hydroxylated (101) surface of α-cristobalite SiO₂, 4.9 OH nm⁻², all single silanols, reaction O-Co(C5H5)* + NH3 → O-Co(NH2)* + CpH (co-reactant's ligand exchange; following O-H* + CoCp2 → O-Co(C5H5)* + CpH; the grafted Co is bonded to one O and one OH of the surface), 1.63 nm² surface cell by rev-vdW-DF2//r2SCAN+rVV10 (remark: r2SCAN+rVV10 missed its lab check on barriers; a spin crossing wasn't calculated; the reference surface isn't in its lowest form) -> activation barrier (from the adsorbed state) 1.70 eV, reverse barrier (from the adsorbed products) 0.35 eV, overall barrier (largest rise from any state to a later one, desorption included) 2.89 eV